Relaxed structures from a DFT study of Co on Zr's site at the prismatic ⟨a⟩ edge dislocation in Zr (P63/mmc)

They can include metastable forms and reference structures, such as a clean host or a free molecule. Learned potentials proposed many of the starting structures, and made any amorphous part.

The defect in the perfect supercell (CoZr255), relaxed in PBEsol with the first 36 atoms held:
256
Lattice="25.4644 0 0 12.7322 22.0528 0 0 0 10.2462" pbc="T T T"
Zr 12.732 7.351 0
Zr 11.141 10.108 0
Zr 14.324 10.108 0
Zr 19.098 12.864 0
Zr 31.83 12.864 0
Zr 23.873 15.621 0
Zr 27.056 15.621 0
Zr 25.464 18.377 0
Zr 12.732 3.676 2.562
Zr 12.732 9.189 2.562
Zr 7.958 11.945 2.562
Zr 17.507 11.945 2.562
Zr 22.281 14.702 2.562
Zr 25.464 14.702 2.562
Zr 28.648 14.702 2.562
Zr 23.873 17.459 2.562
Zr 27.056 17.459 2.562
Zr 25.464 20.215 2.562
Zr 12.732 7.351 5.123
Zr 11.141 10.108 5.123
Zr 14.324 10.108 5.123
Zr 19.098 12.864 5.123
Zr 31.83 12.864 5.123
Zr 23.873 15.621 5.123
Zr 27.056 15.621 5.123
Zr 25.464 18.377 5.123
Zr 12.732 3.676 7.685
Zr 12.732 9.189 7.685
Zr 7.958 11.945 7.685
Zr 17.507 11.945 7.685
Zr 22.281 14.702 7.685
Zr 25.464 14.702 7.685
Zr 28.648 14.702 7.685
Zr 23.873 17.459 7.685
Zr 27.056 17.459 7.685
Zr 25.464 20.215 7.685
Zr 6.355 1.83 0.006
Zr 9.545 1.838 0.004
Zr 12.741 1.837 0.001
Zr 3.163 1.873 0.011
Zr 4.773 4.593 0.008
Zr 7.957 4.59 0.003
Zr 11.142 4.592 0.001
Zr 14.33 4.592 -0.001
Zr 27.076 4.562 0.007
Zr 9.547 7.349 0.002
Zr 28.635 7.344 0.002
Zr 6.362 7.351 0.002
Zr 7.957 10.107 0.001
Zr 17.51 10.106 -0.001
Zr 27.053 10.101 0.001
Zr 30.235 10.101 0.002
Zr 9.549 12.869 0
Zr 12.732 12.866 -0.001
Zr 15.916 12.867 0
Zr 22.281 12.862 0
Zr 25.463 12.861 0.001
Zr 28.645 12.861 0.001
Zr 17.498 15.635 0
Zr 20.688 15.623 0.001
Zr 30.242 15.624 0
Zr 15.888 18.399 0.001
Zr 19.086 18.384 0.001
Zr 22.278 18.379 0.001
Zr 28.653 18.38 -0.001
Zr 17.478 21.143 0.004
Zr 20.683 21.136 0.003
Zr 23.87 21.134 0.002
Zr 27.061 21.133 0
Zr 33.455 21.152 -0.001
Zr 23.954 0.963 2.449
Zr 1.554 0.939 2.499
Zr 20.738 0.935 2.547
Zr 25.462 3.626 2.49
Zr 23.884 6.399 2.54
Zr 15.893 20.24 2.546
Zr 35.05 20.246 2.549
Zr 4.762 0.917 2.575
Zr 7.954 0.92 2.566
Zr 11.143 0.919 2.563
Zr 14.336 0.919 2.561
Zr 17.534 0.921 2.562
Zr 3.2 3.686 2.591
Zr 6.367 3.675 2.567
Zr 9.548 3.676 2.567
Zr 15.918 3.675 2.558
Zr 19.096 3.681 2.556
Zr 22.29 3.688 2.564
Zr 4.773 6.434 2.565
Zr 7.954 6.431 2.566
Zr 11.138 6.431 2.563
Zr 14.322 6.432 2.56
Zr 17.501 6.435 2.561
Zr 20.68 6.441 2.556
Zr 27.046 6.421 2.57
Zr 6.366 9.188 2.566
Zr 9.548 9.187 2.563
Zr 15.914 9.189 2.561
Zr 19.096 9.189 2.558
Zr 22.29 9.175 2.56
Zr 25.462 9.178 2.559
Zr 28.644 9.184 2.564
Zr 11.139 11.944 2.561
Zr 14.323 11.944 2.561
Zr 20.691 11.94 2.56
Zr 23.872 11.94 2.56
Zr 27.053 11.942 2.562
Zr 30.238 11.945 2.562
Zr 9.55 14.704 2.559
Zr 12.732 14.696 2.562
Zr 15.916 14.7 2.559
Zr 19.095 14.705 2.561
Zr 31.836 14.708 2.561
Zr 14.327 17.445 2.56
Zr 11.145 17.452 2.558
Zr 17.5 17.472 2.562
Zr 20.685 17.462 2.561
Zr 30.248 17.465 2.56
Zr 33.436 17.477 2.562
Zr 12.746 20.214 2.568
Zr 19.087 20.22 2.562
Zr 22.277 20.216 2.564
Zr 28.659 20.219 2.559
Zr 31.851 20.226 2.554
Zr 3.155 1.82 5.126
Zr 6.354 1.835 5.128
Zr 9.548 1.836 5.127
Zr 12.74 1.837 5.124
Zr 15.933 1.837 5.121
Zr 19.136 1.842 5.119
Zr 22.341 1.815 5.114
Zr 25.458 1.832 5.097
Zr 4.763 4.587 5.142
Zr 7.952 4.59 5.13
Zr 11.142 4.592 5.126
Zr 14.329 4.592 5.122
Zr 17.513 4.592 5.119
Zr 20.693 4.596 5.111
Zr 23.91 4.594 5.114
Zr 27.026 4.578 5.121
Zr 6.36 7.348 5.128
Zr 9.545 7.348 5.126
Zr 22.294 7.334 5.115
Zr 28.637 7.34 5.124
Zr 15.914 7.351 5.121
Zr 19.099 7.353 5.118
Zr 25.458 7.357 5.125
Zr 7.957 10.107 5.125
Zr 17.509 10.108 5.122
Zr 20.695 10.099 5.12
Zr 23.874 10.111 5.123
Zr 27.055 10.108 5.123
Zr 30.236 10.104 5.125
Zr 9.549 12.868 5.122
Zr 12.732 12.863 5.122
Zr 15.917 12.865 5.123
Zr 22.282 12.864 5.123
Zr 25.464 12.866 5.124
Zr 28.648 12.864 5.124
Zr 11.141 15.625 5.12
Zr 14.327 15.619 5.12
Zr 17.503 15.629 5.122
Zr 20.69 15.622 5.123
Zr 30.241 15.624 5.123
Zr 33.429 15.632 5.121
Zr 12.735 18.377 5.115
Zr 15.908 18.396 5.12
Zr 19.102 18.378 5.125
Zr 22.284 18.377 5.125
Zr 28.649 18.377 5.122
Zr 31.834 18.384 5.12
Zr 35.035 18.404 5.119
Zr 17.509 21.126 5.132
Zr 20.69 21.133 5.125
Zr 23.874 21.135 5.125
Zr 27.061 21.133 5.123
Zr 30.247 21.133 5.12
Zr 33.423 21.134 5.118
Zr 14.342 21.162 5.12
Zr 36.616 21.193 5.116
Zr 1.53 0.933 7.716
Zr 4.748 0.912 7.694
Zr 7.949 0.916 7.687
Zr 11.14 0.919 7.687
Zr 14.334 0.918 7.684
Zr 17.529 0.921 7.676
Zr 20.729 0.923 7.689
Zr 25.448 3.613 7.713
Zr 3.156 3.659 7.708
Zr 6.354 3.666 7.69
Zr 9.544 3.674 7.687
Zr 15.914 3.675 7.683
Zr 19.088 3.682 7.677
Zr 22.262 3.682 7.652
Zr 4.76 6.426 7.687
Zr 7.949 6.428 7.689
Zr 11.135 6.431 7.687
Zr 14.319 6.431 7.684
Zr 17.498 6.434 7.679
Zr 20.674 6.441 7.674
Zr 23.867 6.411 7.694
Zr 27.036 6.412 7.688
Zr 6.362 9.186 7.686
Zr 9.546 9.184 7.686
Zr 15.913 9.189 7.684
Zr 19.095 9.189 7.684
Zr 22.284 9.175 7.681
Zr 25.461 9.181 7.689
Zr 28.639 9.182 7.684
Zr 11.137 11.942 7.685
Zr 14.323 11.943 7.685
Zr 20.69 11.94 7.685
Zr 23.87 11.941 7.686
Zr 27.053 11.941 7.685
Zr 30.237 11.943 7.686
Zr 9.549 14.7 7.684
Zr 12.731 14.692 7.681
Zr 15.915 14.697 7.685
Zr 19.095 14.704 7.686
Zr 31.834 14.707 7.684
Zr 11.142 17.445 7.679
Zr 14.325 17.439 7.678
Zr 17.497 17.467 7.684
Zr 20.685 17.46 7.688
Zr 30.247 17.464 7.684
Zr 33.434 17.473 7.677
Zr 12.729 20.191 7.657
Zr 15.895 20.219 7.702
Zr 19.089 20.218 7.693
Zr 22.276 20.216 7.686
Zr 28.657 20.218 7.684
Zr 31.848 20.224 7.687
Zr 35.036 20.243 7.689
Zr 23.959 0.966 7.761
Co 26.109 2.211 9.946
Zr 15.935 1.836 10.244
Zr 19.125 1.841 10.24
Zr 22.335 1.873 10.233
Zr 23.886 4.48 10.225
Zr 17.517 4.596 10.243
Zr 20.714 4.578 10.238
Zr 15.918 7.35 10.245
Zr 19.1 7.34 10.242
Zr 22.287 7.316 10.242
Zr 25.457 7.325 10.244
Zr 20.697 10.092 10.245
Zr 23.872 10.094 10.245
Zr 11.147 15.627 10.244
Zr 14.316 15.626 10.244
Zr 33.429 15.635 10.244
Zr 12.729 18.403 10.242
Zr 31.842 18.385 10.243
Zr 35.028 18.395 10.241
Zr 30.252 21.14 10.243
Zr 14.228 21.202 10.231
Zr 36.658 21.155 10.234
